DFT results

gas-phase reaction TiEt4 + H2S → TiEt3(SH) + C2H6
functional: ωB97M(2)//PBE0-D3(BJ)
remark: not checked against measurements; the barrier from the reactants' complex may be much higher
apparent enthalpy barrier of the single step at 298 K, relative to infinitely separated reactants: 28.1 kJ/mol

H2O2 on 4H-polytype SiC(0001) whose top Si atoms each carry one OH, coverage 1.02 × 10¹⁴ cm⁻², molecular state
functional: RPBE-D3//r2SCAN+rVV10
remark: not checked against measurements; an idealized termination
adsorption energy (negative if bound): -0.40 eV

initially clean a-Al2O3 after O → 2 Cl exchange at 2.7 O sites per nm², surface unit cell of 1.11 nm²
functional: HSE06//r2SCAN+rVV10
remark: a rebuilt layer, which a real surface needn't reach; one patch of a glass that a learned potential made
HOMO level of the slab's upper half relative to vacuum: -8.55 eV
CBM of the slab's upper half vs. vacuum: -3.35 eV

TiO2 crystallized in the anatase phase, (100)-oriented film under +0.5% biaxial strain, space group Imma
functional: r2SCAN+rVV10
remark: not checked against measurements
O contribution to the valence band maximum: 0.97
normalised weight w_Ti at the conduction band edge: 0.98

nitrogen incorporated in place of oxygen in an amorphous In-Zn-O network (In-to-Zn ratio of 2 to 1), at the oxygen site whose three bonds to indium measured 2.04, 2.05 and 2.11 Å before defect formation
functional: r2SCAN
remark: a learned potential made the glass; not checked against measurements, and a related check on crystals missed; one site in one model; includes a lasting rearrangement of the glass
(−1/+1) CTL above the VBM: 0.59 eV

interstitial Mg in amorphous MgAl2O4, q = +2, EF = Eg/2 above the VBM, average of the lowest-energy sites of all cells
functional: r2SCAN+rVV10 on r2SCAN geometries
remark: not checked against measurements; a learned potential made the glass
insertion energy relative to bulk Mg: -1.96 eV
solution energy relative to an isolated Mg atom: -3.77 eV

amorphous Ga-Zn oxide (Ga:Zn = 5:1), O atom (bonded to 2 Ga and 1 Zn; 2.33 Å from the defect) at interstitial H (charge -1; as a hydroxyl; nearest metals Ga at 2.3 Å, Zn at 2.4 Å, Ga at 2.5 Å, Ga at 2.6 Å and Ga at 2.7 Å)
functional: r2SCAN
remark: such values missed their lab check; a learned potential made the glass; metals trap two of the electrons, and in HSE06 such forms are almost never as stable as charge +1; includes a lasting rearrangement of the glass
nuclear quadrupole coupling constant C_Q of ¹⁷O: 5.98 MHz
η (EFG): 0.42

elementary step MoO(OH)I2* + H* → MoOI2* + H2O* on Mo(321)
functional: optB88-vdW//rev-vdW-DF2
remark: the same calculation in rev-vdW-DF2 missed its lab check; a bond is so stretched that an adsorbate may be little more than its pieces; the path may rise further; the barrier may be far too high, as the path may not begin at the reactant's lowest pose; only an estimate, as no saddle converged
E_act vs. separately adsorbed reactants: 2.02 eV

Ge4Se3S in P-1, carbon atom occupying a sulfur lattice site (C_S), ordered alloy, at the chemical-potential limit that minimizes the defect formation energy, μ_C = 0 eV and μ_S = -0.6 eV referenced to the elements
functional: r2SCAN+rVV10 with HSE06 band edges
remark: not checked against measurements
formation energy at the VBM for charge state 0: 3.54 eV
formation energy at the VBM for charge state -1: 3.83 eV
formation energy at the VBM for charge state -2: 4.07 eV
formation energy (EF = Eg/2): 2.62 eV

polar o-phase (Pca21) Hf0.5Zr0.5O2 (001) layer between two grounded Si-terminated MoSi2 (001) contacts, 8 cation planes thick, ordered alloy, tetragonal MoSi2 strained to fit the film, abrupt single-domain model, polarization counted from cubic fluorite, polarized from bottom to top, with one O moved from the film's outermost layer into the electrode at the top interface, one per 53 Å², neutral cell
functional: LDA on r2SCAN+rVV10 geometries
remark: not checked against measurements; an unfinished lab check has two electrodes in the wrong order
O transfer energy from the film into the electrode: 3.69 eV

gas-phase reaction Ru(CO)4(N2) → Ru(CO)3(N2) + CO
functional: ωB97M(2)//PBE0-D3(BJ)
remark: this method missed its lab check
BDE_298: 118.3 kJ/mol

the reaction Ni(CH3C(O)CHC(CH2)O)(acac)* → Ni(acac)* + CH3C(O)CHC(CH2)O* on Si-terminated NiSi2(111), acac: acetylacetonate
functional: r2SCAN+rVV10//rev-vdW-DF2
remark: this method puts whole depositions too far uphill
reaction energy E_rxn, non-interacting separate adsorbates: -0.58 eV

WSi2 in I4/mmm, free-standing 0.46 nm diameter [100] nanowire, 4 atoms per repeat, as W2Si2
functional: r2SCAN
remark: the relaxation wasn't fully converged; magnetic here, unlike the bulk, perhaps spuriously; functionals differ widely on its moments
electronic density of states at the Fermi energy, N(EF): 0.217 states/(eV atom)

germanium in Fd-3m, CTB on (111), electron concentration 10×10²⁰ cm⁻³
functional: r2SCAN
remark: not checked against measurements
fault energy per unit area: 22.7 mJ/m²

indium gallium oxide (amorphous, 1 In per 2 Ga), O atom (neighbours Ga at 1.91 Å (which has 4 O), Ga at 1.92 Å (5 O), In at 2.18 Å (6 O); 3.41 Å from the defect) at an O vacancy (charge +2; the missing O was bonded to 4 In; nearest metals In at 2.0 Å, In at 2.2 Å, In at 2.5 Å, Ga at 3.2 Å and In at 3.5 Å)
functional: HSE06 on r2SCAN geometries
remark: such values missed their lab check; a learned potential made the glass; includes a lasting rearrangement of the glass
nuclear quadrupole coupling constant C_Q of ¹⁷O: 4.71 MHz
η (EFG): 0.42

amorphous-phase InGaZnO4, Ga atom (bonded to 4 O; 3.92 Å from the defect) at an O vacancy (charge +2; the missing O was bonded to 2 In and 1 Zn; nearest metals In at 2.2 Å, Ga at 2.4 Å, Zn at 2.7 Å, Ga at 3.0 Å and In at 3.0 Å)
functional: r2SCAN
remark: not checked against measurements; a learned potential made the glass; without the cell's charged background, about 0.2 eV higher per unit of positive charge; with the core hole its sign may differ
initial-state Ga 1s core-level binding energy shift relative to the Ga average in the defect-free film: -0.03 eV
initial-state Ga 1s core-level shift (CLS) from the same atom's binding energy in the pristine structure: -0.35 eV

V_O in a-In-Zn-O (In:Zn = 5:1), 174-atom supercell, sample 7, EF at the CBM, referenced to ½O2
functional: HISS
remark: a learned potential made the glass; not checked against measurements; corrected for the glass's own relaxation
E_form (q = +2, most stable site): 1.93 eV

fluorine on the oxygen sublattice at the 180-degree (11-20) domain wall in R3c-phase LiNbO3, Y-wall geometry, charge state +1, defect at (0.625, 0.875, 0.25) in the paraelectric parent's rhombohedral setting, one defect per 82 Å² of wall area
functional: r2SCAN+rVV10
remark: not checked against measurements; uncorrected for its images' field, which can attract the wall
defect–domain-wall binding energy (positive = attractive): 0.218 eV
abs(ΔE) between the two domains: 0.019 eV

clean NiAl(110) surface, Cl atom (bonded to Si; one of 2 alike) of intact adsorbed SiCl2, adsorbate coverage of 1.08 per nm²
functional: r2SCAN+rVV10
Cl–Si bond length: 2.09 Å
height above the topmost non-hydrogen atom of the adsorbate-free surface: 3.0 Å

HZO in Pc, cobalt atom occupying a hafnium lattice site (Co_Hf), spin magnetic moments of 3 and 2 μB in charge states -2 and -3, respectively
functional: HSE06
remark: such barriers missed their lab check, and real ones can be far lower
classical electron capture barrier at charge -2 from the configuration coordinate diagram: 0.23 eV

W-doped Σ9 (114)[1-10] symmetric tilt grain boundary of fcc Rh, one solute per 1.23 nm² of GB, occupying the most loosely packed Rh site
functional: r2SCAN
remark: this method missed its lab check
energy change on moving the solute from a substitutional site in bulk Rh to the segregation site: -0.03 eV

OH⁻-induced splitting of Ge(OH)3-SiH3 (SiGe model cluster) at its Ge–Si bond under aqueous conditions, explicit solvation by 3 further H2O, 1 mol dm⁻³ etchant, by an associative mechanism
functional: LC-ωPBE-D3(BJ)/SMD//B3LYP-D4
remark: this method missed its lab check; ωB97M-V's barriers for Ge and SiGe are far above those from measured etch rates
Gibbs free energy barrier at 25 °C (largest rise from the reactants or any preceding minimum): 94.6 kJ/mol
log10 k (Eyring, per bond, k in s⁻¹, 25 °C, 1 M etchant): -3.8

ML α-In2Se3, in a form with sixfold metals and the middle anion centred (AbCaB), on its own relaxed lattice
functional: PBEsol
remark: not checked against measurements
total-energy difference E − E(polar): 32.75 meV per 5-atom cell

gas-phase reaction Ga(NMe2) → GaH + MeN=CH2
functional: PBE0-D3(BJ)
remark: not checked against measurements; the saddle lies below the separated products
enthalpy of activation at 298 K (one step): 151.6 kJ/mol
entropy of activation at 298 K and 1 bar (one step): 13 J/(mol K)

6-atom Bi cluster on the bare (001) surface of tetragonal, β-Mo2N-type W2N, before reaction with the surface
functional: PBEsol
remark: the same calculation in r2SCAN+rVV10 missed its lab check; a larger cell may hold a lower, longer shape; the surface is metastable, as it has a lower form
energy of the heaped or upright form less the flat-lying form: 2.44 eV

gas-phase ion-pair formation e⁻ + Me2SO2 → CH3SO2CH2⁺ (rearranged) + H⁻ + e⁻, parent molecule: dimethyl sulfone
functional: ωB97M-V//ωB97X-D3(BJ)
remark: not checked against measurements
thermochemical threshold at 0 K: 11.16 eV

an isolated pair of neutral V and Te atoms, lowest electronic state found, relative to the separate atoms
functional: scalar-relativistic MP2
remark: not checked against measurements
interaction energy ΔE_int at 0.9 Å: 257.3 eV
interaction energy ΔE_int at 1 Å: 171.2 eV
interaction energy ΔE_int at 1.1 Å: 113.1 eV
interaction energy ΔE_int at 1.2 Å: 73.65 eV
interaction energy ΔE_int at 1.3 Å: 48.38 eV
interaction energy ΔE_int at 1.4 Å: 31.34 eV

the reaction MoO(OH)Cl* → Mo(OH)Cl* + O* on Mo/N-terminated β-Mo2N(001)
functional: r2SCAN+rVV10//rev-vdW-DF2
remark: the same calculation in rev-vdW-DF2 missed its lab check
Ea from the adsorbed reactant: 1.33 eV

W in Im-3m, Br trapped at a vacancy, Br next to 14 W, including the vacancy's formation, Br taken from Br2 gas
functional: r2SCAN+rVV10 on rescaled r2SCAN geometries
remark: not checked against measurements
solution energy without ZPE correction: 4.76 eV
dissolution energy with r2SCAN zero-point correction: 4.77 eV

Pca21-phase ZrO2 with germanium on 6.25% of its cation sites and charge-uncompensated vacancies on 1.56% of its O sites, zero pressure, one Zr30Ge2O63 SQS
functional: r2SCAN+rVV10
remark: not checked against measurements
average low-frequency dielectric constant at constant strain: 26.4
mean optical dielectric constant: 5.07
εa at fixed strain (static, long axis): 23.1
κ along b (static, fixed strain): 27.1
static relative permittivity εr along the polar c-axis at constant strain: 28.9

alpha-quartz silica, silicon interstitial (Si_i), total magnetic moment 0 μB for q = +4 and 1 μB for q = +3, metastable configuration at q = +3
functional: r2SCAN
remark: one charge is never the lowest (negative U); an unsure charge correction
offset ΔQ of the potential energy curve minima for charge states +4 and +3: 7.17 amu^½ Å
maximum atomic displacement between charge states +4 and +3: 0.65 Å

gas-phase dissociative electron attachment e⁻ + SiH3(StBu) → SiH2(StBu) + H⁻
functional: ωB97M-V//ωB97X-D3(BJ)
remark: not checked against measurements
thermochemical threshold at 0 K: 3.04 eV